DFT results

WC-type HfS (P-6m2, No. 187) (+2.4% equibiaxial strain in (11-20)) was studied in MS2, where its calculated electronic band gap equals 0.00 eV.